| Crystal | Symmetry | Case | Functional | Work function [eV] |
|---|---|---|---|---|
| telluropalladinite (Pd9Te4) | - | (10-1) face | r²SCAN | 4.78 |
| TbDy2Pd | Pnma | (031) surface | r²SCAN | 3.34 |
| Ag1 Mg2 Nd1 (111) surface | Fm-3m | - | r²SCAN | 3.32 |
| Sc5 Te3 (010) surface | Pnma | - | r²SCAN | 3.39 |
| Zr5RuSb3 | P63/mcm | (0001) surface | r²SCAN | 3.39 |
| La2 O1 (01-12) surface | R-3m | - | r²SCAN | 3.06 |
| Te8 Ti5 (11-1) surface | C2/m | - | r²SCAN | 4.56 |
| Ce1 Ge1 O1 Zn1 (102) surface | P4/nmm | - | r²SCAN | 3.96 |